Computed values

calcium aluminum germanide Ca$_{2}$Al$_{3}$Ge (Cm), spin-orbit: if heavy by r2SCAN → phonon-limited resistivity at room temperature along the most conductive direction (r2SCAN, with any spin-orbit correction) 37.77 μΩ cm, resistivity along the most resistive direction divided by that along the least resistive (r²SCAN, any spin-orbit correction included) 1.70, phonon-limited resistivity at 77 K from the Ziman formula (r2SCAN, including any spin-orbit correction) 7.27 μΩ cm, d ln ρ$_{e}$-ph/dT at room temperature (r2SCAN, SOC-corrected where applicable) 0.365 % per K, electron Drude lifetime τ$_{D}$ at room temperature from r2SCAN, with spin–orbit correction if any 8.3 fs, plasma frequency (r2SCAN, with any SOC correction) 3.56 eV
Zr2SnN (P63/mmc) by r2SCAN → shear elastic modulus 78 GPa, Young's modulus 199 GPa